r2SCAN+rVV10 gives a (110)-oriented half-Heusler ZrIrAs surface an electron affinity Eea calculated with a semilocal XC functional of 3.49 eV and an E_vac − E_VBM (semilocal DFT) of 4.21 eV.

DFT (PBE) predicts that a (110)-oriented PaPt surface (space group Pm-3m) has a surface energy γ of 1.12 J m-2.

DD-r2SCANH with spin-orbit coupling predicts that CsAuH2 (space group P4/mmm) has a DD-r2SCANH minimum direct gap minus fundamental gap of 0.76 eV.

r2SCAN+rVV10 gives Lu3SbS6 (space group R3) a formation energy of -1.78 eV atom⁻¹.

HSE (33% exact exchange) with PBEsol spin-orbit shift predicts that ZnTe co-doped with 10^19.1 cm⁻³ P and 10^20.7 cm⁻³ S and grown at 1000 °C with an anion share of 0.5 has an acceptor binding energy of 0.0447 eV.

DFT (PBE) gives Al–0.11% Ni with a grain size of 200 nm and Σ5(310) grain boundaries a segregation energy (E_segr) of -0.867 eV.

r2SCAN+rVV10 gives TlBa2TaO6 (space group Fm-3m) an average volume per atom of 14.8 Å³ per atom.

r2SCAN meta-GGA gives simple cubic As a D_calc of 6.28 g/cm3, a decomposition energy (negative if stable) of 166 meV atom⁻¹, an atomisation energy per atom of 2.71 eV atom⁻¹ and a DOS at the Fermi level of 0.39 per eV per atom. When As (R-3m) is measured, the cohesive energy is 3.14 eV per atom (sublimation energy). When As (grey, R-3m) is measured, the density is 5.78 g/cm³ (293 K).

r2SCAN meta-GGA predicts that Cu2ZnSc2S5 (space group R3m) has a total magnetic moment per atom of 0.00 μB/atom.

DFT (PBE) gives the H2N–Si–O–Si(O)(O)–NH2 surface dimer under +0.5% strain an E_strain + E_steric of 0.14 eV per dimer and an ionization energy of 3.36 eV.

r2SCAN Berry phase and orbital centroids gives hBN:C [C_B at (0,0), (0,1), (1,1) + C_N at (0,0), (1,0), (1,1), strain (−1%, −1%)] an excited-to-ground-state difference in static dipole moment (Δμ) of 14.0 D.

HSE06 hybrid DFT predicts that Ba2SeS (space group R-3m) has a calculated min. direct gap of 3.14 eV.